Computed values

Within r²SCAN+rVV10, Sr₅Sb₂O₂ [Ima2] is found to have a theoretical band gap of 1.68 eV.

Mg₃Zn₁₂GeSe₁₆ [I-4m2] was studied in r²SCANh, where its theoretical band gap equals 1.29 eV.

spinel ZnGa2O4 [Fd-3m] was studied in DFT (r2SCAN), where its theoretical band gap equals 3.23 eV.

K₃TeCl [P2₁/m] was studied in r²SCAN+rVV10, where its theoretical band gap equals 1.83 eV.

SrGa₂Sb₂O₇ [R32] was studied in hybrid DFT (HSE06), where its theoretical band gap equals 4.27 eV.

Within HSE06 with spin-orbit coupling, NaNbSe₂ [P6₃/mmc] is found to have a theoretical band gap of 0.99 eV.

Cu₁₆Mg₇TiSn₈Te₃₂ [I-42m] was studied in hybrid DFT (HSE06), where its theoretical band gap equals 0.85 eV.

Within r²SCAN+rVV10, In₅P₃Te₃ [Cm] is found to have a theoretical band gap of 0.69 eV.

Within hybrid DFT (HSE06), Rb₂Ca(CO₃)₂ [R-3m] is found to have a theoretical band gap of 6.38 eV.

AuI [P4₂/ncm] was studied in r²SCAN+rVV10, where its theoretical band gap equals 1.59 eV.

La31Cr [Pm-3m] was studied in DFT (PBEsol), where its theoretical band gap equals 0.00 eV.

Within hybrid DFT (HSE06), AgCu₂TaS₄ [P-42m] is found to have a theoretical band gap of 2.86 eV.